Within r2SCAN, the Zr-Fe-Rh-In compound ZrFeRhIn in F-43m is found to have a V/N of 16 A^3/atom. CdMgSTe in R3m was studied in PBEsol, where its hole conductivity effective mass (directional harmonic mean) equals 0.264 m_e, its modulus of rigidity (Hill average) equals 14.85 GPa, its Hill Young's modulus EH equals 40.22 GPa, its c11 equals 70.55 GPa and its c12 equals 34.92 GPa. Within r2SCAN, the Mg-Rh-Pt compound Mg6RhPt5 in Cmmm is found to have a formation energy of -0.9 eV atom⁻¹. Within v2-sregTM, the Fe-Pd-Pt-Ni compound FePd2PtNi4 in Pmmm (in the FeCo2PtNi4 lattice) is found to have an average DOS within approximately ±0.2 eV of the Fermi level of 0.973 states/eV per atom, an electron spin polarization in an energy window around EF of -56.45 % and a maximum local spin moment of 2.917 μB. AuSe2Br6 in P-1 (P = 3 GPa) was studied in rev-vdW-DF2, where its calculated band gap equals 0.0 eV. Within r2SCAN, the rubidium potassium copper carbide RbKCu2C4 in P-4m2 (P = 2 GPa) (remark: doubtful) is found to have a hole conductivity effective mass (directional harmonic mean) of 4.247 m_e. Cd2BO3F in R-3c was studied in PBEsol, where its V/N equals 20 A^3/atom. WNi5PtCu5 in Cm (at 2.5 GPa) was studied in PBEsol, where its V/N equals 11 A^3/atom. Within PBEsol, the vanadium nickel nitride V3NiN in Pm-3m (in the V3PtN lattice) is found to have a ⟨dNN⟩ of 2.105 Å and a mean Ni-site bond distance (CN = 12) of 2.749 Å. PbAgOBr in P4/nmm (P = 3 GPa) was studied in rVV10, where its V/N equals 24 A^3/atom. Si4Ge3Sn in Pmm2 was studied in GFN1-xTB (tight binding) (remark: without LO-TO splitting), where its highest-frequency Γ mode without LO–TO splitting equals 354 1/cm. Within r2SCAN, the barium lead oxide BaPb3O4 in Cmmm is found to have a formation energy of -1.5 eV atom⁻¹. Mg4PbP2As2 in P4/mmm was studied in PET-OMat-S (machine-learned potential), where its bulk modulus B equals 38 GPa. Within rVV10, InAl3P4S12Se4 in P1 (remark: doubtful: it includes the strain energy of another functional's geometry) is found to have a formation energy of -0.6 eV atom⁻¹. the calcium lanthanum manganese oxide CaLa2MnO6 in R-3 was studied in r²SCAN+rVV10, where its V/N equals 13 A^3/atom. Within PBEsol, the Hf-Rh compound HfRh5 in Cmmm (-1.5% equibiaxial strain in (100)) is found to have an average DOS within approximately ±0.2 eV of the Fermi level of 1.144 states/eV per atom, an energy relative to the unstrained structure of 8.385 meV atom⁻¹ and an average in-plane stress (tensile positive) of -6.078 GPa.